{"compound": "zinc-blende ZnS", "method": "DFT (PBE)", "heat of formation [eV atom⁻¹]": -0.92, "observed": "formation enthalpy -49.2 kcal/mol (zinc blende, 298 K)"}
{"compound": "ZrMoN2", "space_group": "C2/m", "system": "+1.6% biaxial strain in the (001) plane, other dimensions held", "method": "PET-MAD-S 1.6 (machine-learned potential)", "E(ε) − E(0) [meV/atom]": 9.003, "avg. in-plane stress (+ = tension) [GPa]": 7.690}
{"compound": "Li2AuP", "space_group": "P63/mmc", "method": "DFT-LDA", "mean density of states in a window of roughly ±0.2 eV centred on EF [states/eV per atom]": 0.078}
{"compound": "gallium mononitride (GaN)", "space_group": "Fmm2, orthorhombic", "method": "GW (G0W0@PBE)", "calculated minimum direct band gap [eV]": 2.767, "observed": "GaN (2H, P63mc): band gap 3.39 eV (300 K)"}
{"compound": "Hf2N2S", "space_group": "P63/mmc, hexagonal", "method": "DFT (PBEsol)", "ε(0)": 20.1}
{"compound": "yttrium scandium aluminum nitride (YSc2AlN4)", "space_group": "P4mm, tetragonal", "method": "DFT (PBE)", "V/N [Å3/atom]": 11.9}
{"compound": "titanium(IV) oxide (TiO2)", "space_group": "P42/nmc, tetragonal", "system": "at 8 GPa", "method": "HSE06 hybrid DFT", "calculated minimum direct band gap [eV]": 4.016, "observed": "TiO2 (anatase, I41/amd) at ambient pressure: smallest direct gap 3.5 eV"}
{"compound": "monostrontium ruthenate (SrRuO3)", "space_group": "I4/mcm, tetragonal", "system": "(001) in-plane biaxial strain of +2.25%, no out-of-plane cell relaxation", "method": "DFT (PBEsol)", "magnetic moment per atom [μ_B/atom]": 0.33, "observed": "unstrained SrRuO3 (orthorhombic perovskite, Pnma): saturation moment per atom 0.28 μB"}
{"compound": "Al-Cu compound Al2Cu", "space_group": "P-3m1, trigonal", "system": "(0001) in-plane biaxial strain of +2%, no out-of-plane cell relaxation", "method": "r2SCAN meta-GGA", "mean density of states in a window of roughly ±0.2 eV centred on EF [states/eV per atom]": 0.221, "Fermi velocity averaged over the Fermi surface [10⁵ m/s]": 10.63, "avg. in-plane stress (+ = tension) [GPa]": 4.488}
{"compound": "AsPS3", "space_group": "C2/m", "method": "PBE+D3(BJ)", "remark": "without LO-TO splitting", "maximum zone-center phonon frequency (no LO-TO splitting) [cm-1]": 436}
{"compound": "K2WO4", "space_group": "Fd-3m", "method": "PET-OMat-S (machine-learned potential)", "lowest optical phonon frequency at Γ (imaginary shown as negative) [cm-1]": 67.44}
{"compound": "ScGaZnO4", "space_group": "R3m", "system": "on the lattice of InGaZnO4", "method": "PBEsol+U", "calculated minimum direct band gap [eV]": 2.442}
{"compound": "scandium indium nitride (Sc5InN6)", "space_group": "P2/m, monoclinic", "system": "biaxially strained by +2.4% in the (001) plane", "method": "DFT (PBEsol)", "longest N–X distance (X = first-shell neighbor) [Å]": 2.354, "strain perpendicular to the (001) plane [%]": -1.148}
{"compound": "Pd4SiGe3", "space_group": "Pm", "method": "PET-OMat-S (machine-learned potential)", "compression modulus [GPa]": 127}
{"compound": "BaCaHfO6Zr", "space_group": "Pmmm, orthorhombic", "method": "DFT (PBEsol)", "cell length a [Å]": 4.123, "b-axis length [Å]": 5.837, "length of lattice vector c [Å]": 5.842, "density ρ [g cm⁻³]": 6.415, "mean distance to the closest neighbouring atom [Å]": 2.227, "distance from hafnium to the closest atom in its first coordination shell [Å]": 2.054}
{"compound": "Ru-Co-Rh compound RuCoRh", "space_group": "I4mm, tetragonal", "method": "DFT (PBE)", "remark": "doubtful", "magnetic moment per atom [μ_B/atom]": 0.27}